a zero-bias MIM junction of FE Hf0.5Zr0.5O2(001) (Pca2_1) with W(110) on both sides (8 cation planes thick, ordered alloy, bcc W strained to fit the film, abrupt single-domain model, polarization counted from cubic fluorite, with 1/2 O added and 1/2 H added for each outermost cation at its top interface, polarized toward the top interface, at the interface that the polarization points away from) was studied in r2SCAN+rVV10 (remark: not checked against measurements), where its areal density of contacts from the film's Zr to the electrode's W equals 13.9 per nm², its shortest length of contacts from the film's Zr to the electrode's W equals 2.94 Å and its mean length of contacts from the film's Zr to the electrode's W equals 3.41 Å.